PBE run on Sc3MgN (Pm-3m, cubic) finished: density ρ = 3.11 g/cm³, energy above the lowest-energy combination of other phases = -15 meV per atom, cohesion energy = 4.63 eV atom⁻¹, total DOS at the Fermi energy = 1.10 per eV per atom
r2SCAN run on HfCoCuAl4 (P4/mmm, tetragonal), without spin polarization finished: cell volume per atom = 15.2 Å^3/atom
r2SCAN run on Mn2Fe3Co8Si3 (Pm-3m, cubic) finished: density ρ = 7.80 g/cm³, energy above the lowest-energy combination of other phases = 28 meV per atom, cohesion energy = 4.90 eV atom⁻¹, total DOS at the Fermi energy = 0.20 per eV per atom
r2SCAN run on MnFeC (P2/m, monoclinic) finished: maximum atomic magnetic moment μ_max = 2.30 Bohr magnetons, μ_0M_s = 1.77 T, Fermi-level spin polarization magnitude = 41 %, min(E_non-FM) − EFM = 41 meV per magnetic atom
r2SCAN run on La2CuRhO6 (P21/c, monoclinic) finished: E_f = -2.33 eV atom⁻¹
r2SCAN+U run on Ba3Mn2RuO9 (R3m, rhombohedral) finished: density ρ = 6.37 g/cm³, energy above the lowest-energy combination of other phases = 11 meV per atom
HSE06 run on ordered BiSbTe1.5Se1.5 (R3m, rhombohedral) finished: computed direct gap Eg^dir = 0.54 eV
r2SCAN run on BiCuF6 (P-1, triclinic) finished: E_f = -2.09 eV atom⁻¹
r2SCAN run on AcMgZn2 (Fm-3m, cubic) finished: E_f = -0.23 eV atom⁻¹
r2SCAN+rVV10 run on LiBaInAs2 (I-4m2, tetragonal) finished: cell volume per atom = 24.8 Å^3/atom
r2SCAN+rVV10 run on Th2Se3S (Pmn21) finished: cell volume per atom = 24.5 Å^3/atom
r2SCAN run on ZrAuZn (P63/mmc, hexagonal) finished: E_f = -0.53 eV atom⁻¹